| compound | case | theory | remark | Bader charge on Kr [e] | displacement of the most displaced atom of the amorphous host [angstrom] | strain energy E$_{strain}$ of the host glass [eV] |
|---|---|---|---|---|---|---|
| amorphous ZrSiO$_4$ network | one Kr atom, at one cell's bottleneck, in a ring of 5 Zr, 4 Si and 9 O atoms, centred 1.84 Å from the nearest atom of the undisturbed glass, closest contact Kr to O 2.63 Å, at the transition state | r2SCAN+rVV10 | a learned potential made the glass; bonds of the glass change | 0.02 | 1.35 | 1.26 |